Computed values

HgAgLa (space group P-6m2) / r2SCAN / interband imaginary permittivity ε″ at 0.5 eV: 71 / interband imaginary permittivity ε″ at 0.75 eV: 58 / interband imaginary permittivity ε″ at 1 eV: 41 / interband imaginary permittivity ε″ at 1.25 eV: 28 / interband imaginary permittivity ε″ at 1.5 eV: 26 / interband imaginary permittivity ε″ at 2 eV: 11
Al6Ir5Rh (space group Cmmm) / r2SCAN / interband imaginary permittivity ε″ at 3 eV: 12 / interband imaginary permittivity ε″ at 5 eV: 7.5
Au6AgGe (space group P4/mmm) / r2SCAN / interband imaginary permittivity ε″ at 0.5 eV: 136 / interband imaginary permittivity ε″ at 0.75 eV: 93 / interband imaginary permittivity ε″ at 1 eV: 42 / interband imaginary permittivity ε″ at 1.25 eV: 24 / interband imaginary permittivity ε″ at 1.5 eV: 19 / interband imaginary permittivity ε″ at 2 eV: 13
Er5Si3 (space group P6_3/mcm) / r2SCAN / interband imaginary permittivity ε″ at 0.5 eV: 26 / interband imaginary permittivity ε″ at 0.75 eV: 22 / interband imaginary permittivity ε″ at 1 eV: 17 / interband imaginary permittivity ε″ at 1.25 eV: 18 / interband imaginary permittivity ε″ at 1.5 eV: 19 / interband imaginary permittivity ε″ at 2 eV: 18
CoRuP4 (space group P2/m) / r2SCAN / interband imaginary permittivity ε″ at 3 eV: 14 / interband imaginary permittivity ε″ at 5 eV: 18
SrAl (space group R-3m) / r2SCAN+rVV10 / interband imaginary permittivity ε″ at 0.5 eV: 50 / interband imaginary permittivity ε″ at 0.75 eV: 25 / interband imaginary permittivity ε″ at 1 eV: 15 / interband imaginary permittivity ε″ at 1.25 eV: 11 / interband imaginary permittivity ε″ at 1.5 eV: 17 / interband imaginary permittivity ε″ at 2 eV: 15
YScMgGa (space group F-43m) / r2SCAN / interband imaginary permittivity ε″ at 3 eV: 14 / interband imaginary permittivity ε″ at 5 eV: 8.4
ScTiAl6 (space group P-6m2) / r2SCAN / interband imaginary permittivity ε″ at 3 eV: 23 / interband imaginary permittivity ε″ at 5 eV: 13
BiHg2Rb2 (space group Immm) / r2SCAN+rVV10 / interband imaginary permittivity ε″ at 0.5 eV: 1.3 / interband imaginary permittivity ε″ at 0.75 eV: 2.2 / interband imaginary permittivity ε″ at 1 eV: 3.6 / interband imaginary permittivity ε″ at 1.25 eV: 4.6 / interband imaginary permittivity ε″ at 1.5 eV: 5.1 / interband imaginary permittivity ε″ at 2 eV: 20
CoMnY2Si2 (space group P-4m2) / r2SCAN / interband imaginary permittivity ε″ at 0.5 eV: 20 / interband imaginary permittivity ε″ at 0.75 eV: 25 / interband imaginary permittivity ε″ at 1 eV: 29 / interband imaginary permittivity ε″ at 1.25 eV: 26 / interband imaginary permittivity ε″ at 1.5 eV: 19 / interband imaginary permittivity ε″ at 2 eV: 16
Pd6PtCu5 (space group P2/m) / r2SCAN / interband imaginary permittivity ε″ at 3 eV: 10 / interband imaginary permittivity ε″ at 5 eV: 5.9
MgScLa2 (space group P4/mmm) / r2SCAN / interband imaginary permittivity ε″ at 3 eV: 11 / interband imaginary permittivity ε″ at 5 eV: 3.1
IrRh4Ta5 (space group P4/mmm) / r2SCAN / interband imaginary permittivity ε″ at 0.5 eV: 40 / interband imaginary permittivity ε″ at 0.75 eV: 23 / interband imaginary permittivity ε″ at 1 eV: 16 / interband imaginary permittivity ε″ at 1.25 eV: 13 / interband imaginary permittivity ε″ at 1.5 eV: 13 / interband imaginary permittivity ε″ at 2 eV: 24
MnZrSi (space group P-62m) / r2SCAN / interband imaginary permittivity ε″ at 0.5 eV: 45 / interband imaginary permittivity ε″ at 0.75 eV: 37 / interband imaginary permittivity ε″ at 1 eV: 34 / interband imaginary permittivity ε″ at 1.25 eV: 25 / interband imaginary permittivity ε″ at 1.5 eV: 24 / interband imaginary permittivity ε″ at 2 eV: 23
RhLaC2 (space group Cc) / r2SCAN / interband imaginary permittivity ε″ at 0.5 eV: 4.5 / interband imaginary permittivity ε″ at 0.75 eV: 4.7 / interband imaginary permittivity ε″ at 1 eV: 8.8 / interband imaginary permittivity ε″ at 1.25 eV: 8.0 / interband imaginary permittivity ε″ at 1.5 eV: 8.2 / interband imaginary permittivity ε″ at 2 eV: 18
PtNi2Te6 (space group C2/m) / r2SCAN+rVV10 / interband imaginary permittivity ε″ at 0.5 eV: 64 / interband imaginary permittivity ε″ at 0.75 eV: 47 / interband imaginary permittivity ε″ at 1 eV: 42 / interband imaginary permittivity ε″ at 1.25 eV: 35 / interband imaginary permittivity ε″ at 1.5 eV: 32 / interband imaginary permittivity ε″ at 2 eV: 24
AlAu4Mg2La (space group R-3m) / r2SCAN / interband imaginary permittivity ε″ at 0.5 eV: 88 / interband imaginary permittivity ε″ at 0.75 eV: 57 / interband imaginary permittivity ε″ at 1 eV: 31 / interband imaginary permittivity ε″ at 1.25 eV: 28 / interband imaginary permittivity ε″ at 1.5 eV: 29 / interband imaginary permittivity ε″ at 2 eV: 18
Bi2AuPtBa (space group P2_1/m) / r2SCAN+rVV10 / interband imaginary permittivity ε″ at 3 eV: 12 / interband imaginary permittivity ε″ at 5 eV: 8.0
WTa15 (space group Pm-3m) / r2SCAN / interband imaginary permittivity ε″ at 3 eV: 15 / interband imaginary permittivity ε″ at 5 eV: 15
PdNi8S8 (space group Fm-3m) / r2SCAN / interband imaginary permittivity ε″ at 3 eV: 4.2 / interband imaginary permittivity ε″ at 5 eV: 5.2
PtRh2Ru3 (space group C2/m) / r2SCAN / interband imaginary permittivity ε″ at 3 eV: 19 / interband imaginary permittivity ε″ at 5 eV: 4.4
Zn6Ir (space group Fm-3m) / r2SCAN / interband imaginary permittivity ε″ at 3 eV: 17 / interband imaginary permittivity ε″ at 5 eV: 8.7
Pd3Au2Ga8 (space group Cmmm) / r2SCAN / interband imaginary permittivity ε″ at 3 eV: 12 / interband imaginary permittivity ε″ at 5 eV: 5.3
Rh4CoV4 (space group I4/mmm) / r2SCAN / interband imaginary permittivity ε″ at 0.5 eV: 111 / interband imaginary permittivity ε″ at 0.75 eV: 68 / interband imaginary permittivity ε″ at 1 eV: 54 / interband imaginary permittivity ε″ at 1.25 eV: 48 / interband imaginary permittivity ε″ at 1.5 eV: 50 / interband imaginary permittivity ε″ at 2 eV: 45